β-gallium sesquioxide, oxygen self-interstitial (Oᵢ), charge 0, at a 3-fold site of O, C1 symmetry | RPBE at r2SCAN's lattice | O-O bond distance at the defect site: 1.453 angstrom
alpha-quartz silicon(IV) oxide (space group P3₂21, no. 154), complex formed by an oxygen self-interstitial and an oxygen self-interstitial (Oᵢ–Oᵢ), charge -2, C1 symmetry | HSE06 at r2SCAN's lattice (remark: further local modes may be missing) | O-O bond distance at the defect site: 1.442 angstrom
hydroxylated monoclinic HfO2(-111), with 2.3 terminal OH and 2.3 bridging OH per nm², O atom (bonded to O) of intact adsorbed O3, coverage 0.76 per nm² | r2SCAN+rVV10 | d_O-O: 1.26 angstrom | Δz above the uppermost heavy atom of the adsorbate-free surface: 0.4 angstrom
cubic diindium trioxide, complex formed by zirconium substituting for indium and an oxygen self-interstitial (Zr_{In}–Oᵢ), charge +1, C1 symmetry | PBEsol at r2SCAN's lattice | O-O bond distance at the defect site: 1.464 angstrom
O-terminated TiN(111) (1 ML of O on the sites of the next N layer, with H on one third of the O atoms), O atom (bonded to O, and to Ti of the surface; accepting an H bond from O; one of 2 alike) of intact adsorbed O3, coverage 1.08 per nm² | r2SCAN+rVV10 (remark: an idealized termination; at best metastable, as a reacted form is lower; a bond of the surface opens) | d_O-O: 1.47 angstrom | adsorbate–surface O–Ti bond length: 1.91 angstrom | hydrogen-bond distance to the H of the donor O–H group: 2.25 angstrom | Δz above the uppermost heavy atom of the adsorbate-free surface: 2.3 angstrom
InGaZnO4 (space group P2/m), Hf on In's site next to interstitial O, Ga and Zn ordered in rows, charge +1, C1 but nearly Cs symmetry | PBEsol at r2SCAN's lattice | O-O bond distance at the defect site: 1.446 angstrom
Ru(0001), with a quarter layer of O in hcp hollows (2×2), O atom (bonded to O, and to 2 Ru of the surface) of intact adsorbed O3, coverage 0.99 per nm² | r2SCAN+rVV10 (remark: at best metastable, as a reacted form is lower) | d_O-O: 1.47 angstrom | adsorbate–surface O–Ru bond length: 2.09 angstrom | Δz above the uppermost heavy atom of the adsorbate-free surface: 0.6 angstrom
alpha-aluminum(III) oxide, complex formed by an oxygen self-interstitial and an oxygen self-interstitial (Oᵢ–Oᵢ), charge 0, C2 symmetry | PBEsol at r2SCAN's lattice (remark: the structure may be metastable in r2SCAN) | bond length O-O (the 2nd shortest at the defect): 1.377 Å | minimum O-O bond distance at the defect site: 1.376 angstrom
HfZrO4 (space group Pc), Ta on Hf's site next to interstitial O, polar orthorhombic phase, Hf and Zr in alternate (001) planes, charge +1, at a 3-fold site of O, C1 symmetry | HSE06 at r2SCAN's lattice | O-O bond distance at the defect site: 1.412 angstrom
Ir(111) with a quarter monolayer of O adsorbed at fcc hollows in a (2×2) pattern, O atom (bonded to O, and to 2 Ir of the surface) of intact adsorbed O3, coverage 0.98 per nm² | r2SCAN+rVV10 (remark: at best metastable, as a reacted form is lower) | d_O-O: 1.38 angstrom | shortest O–Ir_surf bond distance: 2.15 angstrom | longest O–Ir(surf) bond length: 2.16 angstrom | Δz above the uppermost heavy atom of the adsorbate-free surface: 0.6 angstrom
H:Si₀.₅Ge₀.₅(100)-(2×1) with both atoms of every dimer singly H-terminated, O atom (in O2; bonded to O, and to Ge of the surface) of reacted O3 (split into O (on Si) and O2 (on Ge and Si)), coverage 0.82 per nm² | r2SCAN+rVV10 (remark: one random arrangement of the alloy; other products may be lower) | d_O-O: 1.46 angstrom | adsorbate–surface O–Ge bond length: 1.84 angstrom | Δz above the uppermost heavy atom of the adsorbate-free surface: 1.3 angstrom
bare, unpassivated (110) GaAs, O atom (in O2; bonded to O, and to As and Ga of the surface) of reacted O3 (split into O2 (on As and Ga) and O (on Ga)), coverage 0.74 per nm² | r2SCAN+rVV10 (remark: other products may be lower) | d_O-O: 1.50 angstrom | adsorbate–surface O–As bond length: 1.89 angstrom | adsorbate–surface O–Ga bond length: 2.00 angstrom | Δz above the uppermost heavy atom of the adsorbate-free surface: 1.0 angstrom
bare anatase TiO2(101), surface O atom (bonded to O and 3 Ti; 0.5 Å below the adsorbate-free surface's top heavy atom; one of 2 alike) beside reacted F2 (split into 2 × F (on Ti)), coverage 0.86 per nm² | r2SCAN+rVV10 (remark: other products may be lower) | d_O-O: 1.46 angstrom | minimum O–Ti bond length: 2.12 angstrom | longest O-Ti bond distance: 2.27 angstrom